{"formula": "a-HfO2 with an OH site density of 6.7 sites/nm²", "case": "reaction O-H* + HfCpCl3 → O-Hf(C5H5)Cl2* + HCl (HfCpCl3 = trichloro(cyclopentadienyl)hafnium) at a full inhibitor layer of aniline (bound by aniline + OH* → C6H6N* + H2O; 4.2 per nm²), less one molecule per cell,, slab cell with a surface area of 1.19 nm²", "xc": "ωB97M-V//r2SCAN+rVV10", "remark": "not checked against measurements; from a constrained structure, not a true saddle; one patch of a glass that a learned potential made; the true top may be higher", "transition-state energy (relative to the separated reactants) [eV]": 0.11, "activation barrier (from the adsorbed state) [eV]": 1.06, "shift of the transition-state energy by the inhibitor (inhibited less uninhibited surface, each at its best site) [eV]": 1.28}
{"formula": "bare Ru(0001)", "case": "reaction MoO2(acac)2 → C10H13MoO6* + H* (by C-H scission; MoO2(acac)2 = bis(acetylacetonato)dioxomolybdenum), 1.57 nm² cell", "xc": "rev-vdW-DF2//r2SCAN+rVV10", "remark": "r2SCAN+rVV10 missed its lab check on barriers; a structure isn't fully relaxed", "transition-state energy (relative to the separated reactants) [eV]": -3.07}